Task: estimate the DFT (LDA) result for MgSiO3 (C2/m) (+3% (100) biaxial strain).
Answer: maximum first-shell Si–neighbour separation r_max 1.717 Å and ε_⊥ (normal to the (100) plane) -2.812 %

Q: What does DFT-PBEsol give for PtIrSi2 (Pmc21)?
A: The maximum first-shell Si–neighbour separation r_max is 2.808 Å.

Q: What does DFT-PBEsol give for Si3GeSn2 (Imm2) (+3% uniaxial strain along [010])?
A: The maximum first-shell Si–neighbour separation r_max is 2.588 Å and the average transverse strain is -0.892 %.

Task: estimate the DFT-PBE result for FeB-type ZrSi.
Answer: maximum first-shell Si–neighbour separation r_max 2.931 Å

Q: What does DFT-PBE give for HfSiO4 (Cmmm) (-1.2% biaxial strain in the (100) plane)?
A: The maximum first-shell Si–neighbour separation r_max is 1.870 Å and the ε_⊥ (normal to the (100) plane) is 0.652 %.

Task: estimate the DFT-PBEsol result for SnGe2SiO8 (Imm2) (+1.5% (100) biaxial strain).
Answer: maximum first-shell Si–neighbour separation r_max 1.876 Å and ε_⊥ (normal to the (100) plane) -0.629 %

Task: estimate the DFT-PBEsol result for GeSi2O6 (C222) (at 6 GPa).
Answer: maximum first-shell Si–neighbour separation r_max 1.616 Å and volume change -4.998 %

Q: What does DFT-PBEsol give for NbSi3C2Ge2 (P3m1) (at p = 6 GPa) (remark: doubtful: the result may have an error that comes from the set-up or the analysis)?
A: The maximum first-shell Si–neighbour separation r_max is 2.565 Å.

Q: What does DFT-PBEsol give for orthorhombic MgSiN2 (Pna21)?
A: The maximum first-shell Si–neighbour separation r_max is 1.763 Å.

Q: What does DFT-PBEsol give for PtZrSi2 (Pmc21)?
A: The maximum first-shell Si–neighbour separation r_max is 3.049 Å.

Q: What does DFT-PBE give for WV2NbSi8 (Pmmm) (at p = 2 GPa)?
A: The maximum first-shell Si–neighbour separation r_max is 2.758 Å and the volume change is -1.073 %.

Task: estimate the DFT-PBE result for SiGe (Pnma) (+2% uniaxial strain along [010]).
Answer: maximum first-shell Si–neighbour separation r_max 2.444 Å and average transverse strain -0.345 %

Q: What does DFT (r2SCAN) give for Tl6SiGeF14 (Cmmm) (at p = 4.5 GPa)?
A: The maximum first-shell Si–neighbour separation r_max is 1.691 Å and the volume change is -8.795 %.

Q: What does DFT (r2SCAN) give for Si3C2Ge (Imm2) (-3% (001) biaxial strain)?
A: The maximum first-shell Si–neighbour separation r_max is 1.911 Å and the ε_⊥ (normal to the (001) plane) is 2.218 %.

Q: What does DFT-PBEsol give for Ti3ZrSi3Ge (Pm) (-1.5% (010) biaxial strain)?
A: The maximum first-shell Si–neighbour separation r_max is 2.795 Å and the ε_⊥ (normal to the (010) plane) is 1.127 %.

Q: What does DFT-PBE give for MoW2Si6 (Fmmm) (uniaxial [010] strain of -0.8%)?
A: The maximum first-shell Si–neighbour separation r_max is 2.645 Å and the average transverse strain is 0.140 %.